As measured, RhP2 (P21/c) has an optical gap of 1.0 eV (powder, 298 K, approximate, diffuse reflectance). We ran GW (G0W0@r2SCAN) on arsenopyrite-type RhP2 in P2_1/c and found that its theoretical least direct gap is 1.05 eV, its theoretical band gap with spin-orbit coupling is 0.73 eV and its theoretical least direct gap with spin-orbit coupling is 1.05 eV.
We ran GW (G0W0@HSE06) on AuSbO3 in C2/m and found that its theoretical least direct gap is 1.66 eV.
When Ca2La2N3 in C2/m is calculated with HSE, the theoretical least direct gap is 0.73 eV.
We ran HSE on KCe2InBr8 (potassium cerium indium bromide) in P2/m and found that its theoretical least direct gap is 3.40 eV.
We ran GW (G0W0@r2SCAN) on λ-LaBO3 and found that its theoretical least direct gap is 7.56 eV, its theoretical band gap with spin-orbit coupling is 7.52 eV and its theoretical least direct gap with spin-orbit coupling is 7.56 eV.
When Cu2B2SeS3 in C2 is calculated with GW (G0W0@r2SCAN), the theoretical least direct gap is 2.70 eV, the theoretical band gap with spin-orbit coupling is 2.69 eV and the theoretical least direct gap with spin-orbit coupling is 2.69 eV.
We ran HSE on CeClF2 in Cmcm and found that its theoretical least direct gap is 4.73 eV.
We ran HSE on PuNF in R-3m and found that its theoretical least direct gap is 1.67 eV.
In experiments on In5CuSe4S4 (phase not stated), the band gap is 1.3 eV (film, spray pyrolysis). We ran GW (G0W0@r2SCAN) on In5CuSe4S4 in P-42m and found that its theoretical least direct gap is 1.29 eV, its theoretical band gap with spin-orbit coupling is 1.28 eV and its theoretical least direct gap with spin-orbit coupling is 1.28 eV.
When Cu2ZnSnTe3Se in Cm is calculated with GW (G0W0@HSE06), the theoretical least direct gap is 0.75 eV.
When Ag2CdGeTeSe3 in Cm is calculated with GW (G0W0@HSE06), the theoretical least direct gap is 1.05 eV, the theoretical band gap with spin-orbit coupling is 1.01 eV and the theoretical least direct gap with spin-orbit coupling is 1.01 eV.
In the lab, GaSb (F-43m) shows a band gap of 0.73 eV (298 K). When GaSb (gallium antimonide) (cell and ions relaxed in r2SCAN+rVV10) is calculated with an optimally tuned hybrid with spin-orbit coupling, the theoretical least direct gap is 0.54 eV.